Computed values

Crystal, Symmetry, Case, observed, Theory, Remark, Result
tetragonal KAgC2 (potassium silver carbide), P4/mmm, "(110) facet, 6.0 Å thick film", -, PET-OMat-S (machine-learned potential), -, E_surf 0.10 J/m2
tetragonal intermetallic Zr3Ti2Ag, P4/mmm, "(110) facet, 8.7 Å thick film", -, r²SCAN+SOC, -, work function Φ 3.89 eV
tetragonal RuGeSi, P4/nmm, "(001) facet, 16.1 Å thick film", -, PBEsol, -, N(E) within ~0.2 eV of EF 0.389 states/eV per atom
rhombohedral AlP3 (aluminum phosphide), R-3m, "(10-11) facet, 10.2 Å thick film", -, r²SCAN, -, E_vac − E_VBM 4.81 eV
ZrSnPtS6, Cm, "sheet, 2 layers", -, HSE03, -, computed band-gap energy 1.91 eV
tetragonal intermetallic Nb2Ru3, I4/mmm, -, -, r²SCAN, -, cell parameter a 3.181 Å; lattice constant c 15.46 Å; ρ 10.38 g/cm³; mean nearest-neighbour distance 2.628 Å; average distance from Nb to its 8 nearest neighbors 2.688 Å
tetragonal intermetallic Ti3Ir2Pt, P4/mmm, "(110) facet, 8.1 Å thick film", -, HSE06, -, N(E) within ~0.2 eV of EF 0.683 states/eV per atom
rhombohedral intermetallic Pt4Cu3, R3, "neutral Pt vacancy (site 2 of 2), simulation box of 28 atoms", -, BEEF-vdW, -, N(E) within ~0.4 eV of EF 0.792 states/eV per atom
monoclinic intermetallic La3Cu2Zn7, C2/m, "(100) facet, 13.2 Å thick film", -, r²SCAN+SOC, -, N(E) within ~0.2 eV of EF 0.582 states/eV per atom
orthorhombic intermetallic CaAuIn2, Cmcm, "(001) facet, 11.3 Å thick film", -, PBEsol, -, E_surf 1.04 J/m2
YCo2Ga2, Cmme, "Zr substituting for Y, 1 in 6", -, PBEsol, -, N(E) within ~0.4 eV of EF 0.754 states/eV per atom
orthorhombic V5Ga2Si (vanadium gallium silicide), Fmmm, "neutral Si-on-Ga antisite defect, 32-atom supercell, elemental reference states", -, LDA, doubtful: it includes the strain energy of another functional's geometry, E_form -1.13 eV
ScAu8Ga2, P-1, -, -, PBEsol, -, formation enthalpy -0.33 eV atom⁻¹
monoclinic Sr4Mg4GaSiSn2, Pm, -, -, HSE06, -, computed band-gap energy 0.00 eV
orthorhombic intermetallic Ca2NiCuSn4, Amm2, -, -, LDA, -, N(E) within ~0.2 eV of EF 0.386 states/eV per atom
tetragonal intermetallic PdIn4, P4/nbm, "(001) facet, 11.6 Å thick film", -, PBEsol, -, E_surf 0.52 J/m2
hexagonal ordered Hf0.5Ti0.5As0.5P0.5, P63mc, "Se dopant on a P site, 1 in every 8 substituted", -, PET-OMAD-S (machine-learned potential), -, energy of substitution 0.72 eV
pyrite-type GeN2, Pa-3, "(110) surface, 8.3 Å film", -, HSE06, -, work function Φ 5.03 eV
triclinic ordered Cs1.5Rb0.5Cd2OSe2, P1, -, -, SevenNet-0 (machine-learned potential), -, Voigt–Reuss–Hill shear modulus 10.05 GPa; Hill-averaged Young's modulus 25.98 GPa; frequency of the highest optical mode at Γ in the computed cell 475.3 1/cm; enthalpy of mixing ΔH_mix from the C2/m end members Cs2Cd2OSe2 and Rb2Cd2OSe2 1.097 meV per atom; polycrystalline Poisson's ratio ν (Hill average) 0.293; longitudinal acoustic velocity (polycrystalline average) 2.640 km s⁻¹
tetragonal Al2Se2Te, I41md, "As dopant on a Se site, 1 in every 16 substituted", -, TM, -, total spin magnetic moment of the cell 1 μ_B; largest single-site spin moment (m_max) 0.288 μ_B
tetragonal SrFeRhAs2 (strontium iron rhodium arsenide), I-4m2, "Sn dopant on an As site, with 25% tin", -, LDA, -, N(E) within ~0.4 eV of EF 0.606 states/eV per atom
ordered HfPtS1.5Se2.5, -, "neutral S-on-Pt antisite defect in a sheet, 36-atom supercell, elemental reference states", -, HSE06, -, E_form 3.07 eV
orthorhombic intermetallic MnRh6Ga, Pmmm, "In dopant on a Ga site, 1 in every 4 substituted", -, mBEEF, doubtful: it includes the strain energy of another functional's geometry, energy of substitution 0.85 eV
orthorhombic ordered GaAs0.5Sb0.5, Pmn21, "Al dopant on a Ga site (next to 1 As and 3 Sb), 1 in every 16 substituted", -, PBEsol, -, computed highest occupied to lowest unoccupied eigenvalue gap 0.000 eV
monoclinic MgCd2Zn4O7 (magnesium cadmium zinc oxide), Cm, "neutral O vacancy (site 5 of 7), simulation box of 42 atoms", -, DSH, -, computed widest band gap in the vicinity of the Fermi level 2.179 eV; computed highest occupied to lowest unoccupied eigenvalue gap 2.179 eV
tetragonal AlGa2NP2, I-4m2, "(100) facet, 3.6 Å thick film", -, SOGGA, -, electron affinity χ 4.06 eV
ramsdellite TiO2, Pnma, "(100) surface, 9.4 Å film", TiO2 (phase not stated): electron affinity 4 eV, r²SCAN, -, electron affinity χ 5.08 eV
TiRhSi (titanium rhodium silicide), -, "film, in (100) orientation,, thickness t ≈ 12 Å", -, BEEF-vdW, -, work function Φ 3.69 eV
tetragonal MnNiN2 (manganese nickel nitride), I-42d, "Cu dopant on a Ni site, 1 in every 8 substituted", -, MACE-MPA-0 (machine-learned potential), -, energy of substitution 0.47 eV
HgSe, Pmn21, "(110) surface, 7.8 Å film", -, LDA, -, electron affinity χ 4.88 eV
trigonal intermetallic AgZnGa, P3m1, -, -, PET-OMat-S (machine-learned potential), -, volume per atom 17.0 Å³/atom
tetragonal SrScSb (strontium scandium antimonide), I4/mmm, "Zr dopant on a Sc site, 1 in every 10 substituted", -, r²SCAN+rVV10, doubtful: it includes the strain energy of another functional's geometry, energy of substitution 0.42 eV